First-principles data

- α-GaN, oxygen–fluorine defect pair (O<sub>N</sub>–F<sub>i</sub>), charge 0, Cs symmetry, local vibrational mode: the highest of 5, mostly of atoms other than the defect's O and F: r²SCAN (remark: may lie within the host's longitudinal optical band) fraction of the mode's kinetic energy on an N atom 2.35 Å from the defect's F (larger fraction of 2 such atoms) 0.42, mode kinetic energy fraction on N at 2.35 Å from the defect F atom (lower value of 2 such neighbors) 0.39, fraction of the mode's kinetic energy localized on the defect's F atom 0.07